Task: estimate the DFT (r2SCAN) result for interfacial N in the Rh(111)/Ti-TiN(111) coincidence interface (Ti-terminated TiN) (one solute atom per 1.00 nm², matched at 16:13 surface cells, rotated by 13.9°, TiN strained by -0.4% and -0.4%) (remark: not checked against measurements; an idealized interface, with no sites tried inside the TiN; the conductor would break within itself first).
Answer: free-surface segregation energy from an interstitial site in bulk Rh (negative if bound) (solute on the TiN fracture surface) -4.37 eV